{"formula": "amorphous indium gallium oxide with an atomic In:Ga ratio of 3:1", "case": "non-defective", "xc": "LAK on r2SCAN geometries", "remark": "such values missed their lab check; a learned potential made the glass", "mean size of the quadrupole coupling C_Q of ¹⁷O (mean over 8 quenched samples) [MHz]": 3.23, "mean size of the quadrupole coupling C_Q of ¹⁷O (lowest of 8 quenched samples) [MHz]": 2.94, "mean size of the quadrupole coupling C_Q of ¹⁷O (highest of 8 quenched samples) [MHz]": 3.43, "scatter (1σ) of the mean size of the quadrupole coupling C_Q of ¹⁷O (over 8 quenched samples) [MHz]": 0.16, "mean size of the quadrupole coupling C_Q of ⁷¹Ga (mean over 8 quenched samples) [MHz]": 16.3, "mean size of the quadrupole coupling C_Q of ⁷¹Ga (lowest of 8 quenched samples) [MHz]": 14.6}
{"formula": "a-InGaZnO4 (cooling rate 3 K/ps)", "case": "96 O atoms, pristine structure from quench run 6", "xc": "HSE06 on r2SCAN geometries", "remark": "such values missed their lab check; a learned potential made the glass", "mean size of the quadrupole coupling C_Q of ¹⁷O (over all) [MHz]": 3.79, "mean size of the quadrupole coupling C_Q of ¹⁷O (over the 47 bonded to 3 metals) [MHz]": 4.95, "mean size of the quadrupole coupling C_Q of ¹⁷O (over the 49 bonded to 4 metals) [MHz]": 2.68}